Formula & System & Functional & Mo 3d5/2 binding energy (referenced to the Fermi level, calibrated to one measured line) [eV] & Mo 3d5/2 binding energy shift relative to the substrate peak [eV] & Initial-state component of the Mo 3d5/2 binding energy shift with respect to the substrate line [eV] & Final-state contribution to the Mo 3d5/2 core-level shift relative to the substrate peak [eV] \\
\hline
bare Mo(110) surface & surface Mo atom (bonded to 10 Mo, and to O of the adsorbate; 0.1 Å above the adsorbate-free surface's top heavy atom; one of 2 alike) beside intact adsorbed HCHO, coverage = 0.89/nm2 & r²SCAN ΔSCF on r²SCAN+rVV10 geometries & 227.86 & -0.03 & 0.12 & -0.15 \\